DFT results

- Y3Sn4 [Cmcm, No. 63]: r2SCAN average Bader charge of Y 1.58 e, average Bader charge of Sn -1.19 e